(110) TlKCl₂ surface (Fm-3m), film 10.6 angstroms in thickness | hybrid DFT (HSE06) | calculated band gap 4.75 eV
Nb6SnS8 (P-3), neutral S vacancy (6-fold site), 30-atom cell | vdW-DF-cx (remark: doubtful) | electronic DOS in a window of about ±0.4 eV centered on the Fermi energy 0.337 states/eV per atom